Calculated properties

AuCu3-type ScIn<sub>3</sub> [Pm-3m] by PBE => ρ<sub>calc</sub> 6.905 g cm⁻³, mean nearest-neighbour distance 3.211 angstrom, unit-cell edge length a 4.541 angstrom, average nearest-neighbor distance at the 12-coordinate In site 3.211 angstrom; vs measured: a = 4.477 Å (Cu3Au type)
In<sub>4</sub>GaAs<sub>2</sub>Sb<sub>3</sub> [R3m], +3% biaxial strain in the (001) plane by revTPSS => calculated bandgap energy 0.00 eV
B3 BeS by PBEsol => ρ<sub>calc</sub> 2.406 g cm⁻³, mean nearest-neighbour distance 2.096 angstrom, unit-cell edge length a 4.840 angstrom, average nearest-neighbor distance at the 4-coordinate Be site 2.096 angstrom; vs measured: density = 2.36 g/cm³ (cubic, 298 K), a = 4.862 Å (zinc blende)
Al<sub>3</sub>Cu [Pm-3m] by WC (remark: doubtful) => DOS near E<sub>F</sub> (about ±0.2 eV) 0.355 states/eV per atom, mean carrier speed at the Fermi energy 12.29 10⁵ m/s
FeCl<sub>2</sub> [C2/m] by revPBE (remark: not the ground state; doubtful) => DOS near E<sub>F</sub> (about ±0.4 eV) 0.811 states/eV per atom
Mn2ZrTiO6 [R3], +2.4% biaxial strain in the (0001) plane by rigid-ion Morse (force field) (remark: not the ground state) => strain energy 11.38 meV/atom, average in-plane normal stress (+ tensile, − compressive) 6.293 GPa
Ba2HgTeO6 [Fm-3m] by PET-OMat-S (machine-learned potential) => min. optical phonon freq. at Γ (imag. as negative) -118.2 cm⁻¹
NbRu<sub>2</sub>Al [P4/mmm] by PBE => DOS near E<sub>F</sub> (about ±0.2 eV) 0.303 states/eV per atom, mean carrier speed at the Fermi energy 4.540 10⁵ m/s
WSe<sub>2</sub>, isolated sheet by LDA => VBM depth below vacuum 5.37 eV
CuGaCl<sub>4</sub> [Cmmm], at 2 GPa by HSE06 => calculated direct band gap 1.655 eV
CoCl2, sheet by PBE => min. optical phonon freq. at Γ (imag. as negative) 149.4 cm⁻¹
HfTi<sub>3</sub>O<sub>8</sub> [Cmmm], -1.5% biaxial strain in the (010) plane by PBEsol => m<sub>h</sub>* (harmonic average over directions) 2.608 mₑ, average in-plane normal stress (+ tensile, − compressive) -10.14 GPa
4H-SiC [P63mc], started as P63mc by PBEsol => ρ<sub>calc</sub> 3.221 g cm⁻³, mean nearest-neighbour distance 1.885 angstrom, unit-cell edge length a 3.078 angstrom, c 10.08 angstrom, shortest Si–X distance (X any atom) 1.883 angstrom; vs measured: density = 3.2 g/cm³ (4H), a = 3.08 Å (4H, may contain about 1 at% Al, X-ray diffraction)
Be<sub>2</sub>TaVGa<sub>2</sub> [P-6m2] by MACE-MPA-0 (machine-learned potential) => bulk modulus B<sub>0</sub> 159 GPa
Ta<sub>6</sub>Cr<sub>7</sub> [R-3m] by MACE-MPA-0 (machine-learned potential) => min. optical phonon freq. at Γ (imag. as negative) 62.24 cm⁻¹
In<sub>3</sub>Al<sub>4</sub>P<sub>3</sub>As<sub>4</sub> [R3m] by PBE => m<sub>h</sub>* (harmonic average over directions) 0.240 mₑ
PbSi<sub>2</sub>CGe<sub>2</sub> [Imm2], on the lattice of SnSi2CGe2 by vdW-DF-cx => DOS near E<sub>F</sub> (about ±0.2 eV) 0.276 states/eV per atom
LaAgO2 [P63/mmc], at 20 GPa by GW (G0W0 from PBE) => calculated bandgap energy 4.25 eV
Li<sub>2</sub>TaNbO<sub>6</sub> [C2], -1% uniaxial strain along [010] by PBE => m<sub>e</sub>* 1.60 mₑ
Pt<sub>4</sub>GeSi<sub>3</sub> [R3m] by r2SCAN => formation energy -0.48 eV per atom
FeAl [Pm-3m] by PBE => magnetization M 0.35 μ_B/atom
Zr<sub>3</sub>TiSi<sub>4</sub> [Pm] by PBE => formation energy -0.88 eV per atom
Ba<sub>2</sub>ZrTiO<sub>6</sub> [P4/mmm], -1.5% biaxial strain in the (110) plane by PBE => strain perpendicular to the (110) plane 0.986 %
FeCo<sub>3</sub> [P4/mmm], -1% biaxial strain in the (100) plane by PBE => mean atomic volume 11.1 Å3/atom